According to rev-vdW-DF2, an adsorbed H atom on PtSi(011) with Si termination (axes b < a < c, the most weakly bound atom of an adsorbed layer of 10.1 H atoms/nm² (8 per cell), with the others left on the surface, most stable site) (remark: metastable, as a structure with two adatoms bonded lies lower) has a ν$_{min}$(H) (lowest of 3 modes, fixed host) of 470 1/cm, a H vib. freq. (fixed host, 2nd highest of 3 modes) of 532 1/cm and a highest of three vibrational eigenfrequencies with only the H atom free to move of 1939 1/cm.

According to rev-vdW-DF2, H at a subsurface interstitial site of Si-terminated ZrSi$_2$(021) (axes c < a < b, the most weakly bound atom of an adsorbed layer of 9.8 H atoms/nm² (6 per cell), with the others left on the surface, most stable site up to 2.58 Å deep) has a ν$_{min}$(H) (lowest of 3 modes, fixed host) of 596 1/cm, a H vib. freq. (fixed host, 2nd highest of 3 modes) of 832 1/cm and a highest of three vibrational eigenfrequencies with only the H atom free to move of 1305 1/cm.

According to DFT (r2SCAN), a single H atom inserted into amorphous W$_{36}$Si$_{14}$N$_{50}$ (in one cell, at the most stable site, with nearby atoms W 1.86, W 1.91, N 2.45 Å away) (remark: a learned potential made the glass) has a hydrogen vibrational wavenumber in the fixed host (lowest of three modes) of 797 1/cm, an intermediate of the three vibrational eigenfrequencies of the H atom in a static host of 1201 1/cm and a vibration frequency of the stiffest of the three hydrogen modes in a static host of 1426 1/cm.

At the rev-vdW-DF2 level, interstitial H in the subsurface of Al/Ru-terminated RuAl(110) (H coverage 10.5 atoms/nm² (8 per cell), most weakly bound atom at its most stable site 2.15–4.3 Å below the surface, the rest staying adsorbed) shows a ν$_{min}$(H) (lowest of 3 modes, fixed host) of 1050 1/cm, a H vib. freq. (fixed host, 2nd highest of 3 modes) of 1068 1/cm and a highest of three vibrational eigenfrequencies with only the H atom free to move of 1786 1/cm.